formula & space group & functional & energy relative to the Imm2 structure [meV/atom] \\
\hline
SiC & P-6m2 & PET-MAD-S 1.6 (machine-learned potential) & 735.6 \\
ordered Sn0.5Ge0.5 & P63mc, no. 186 & r2SCAN & -26.09 \\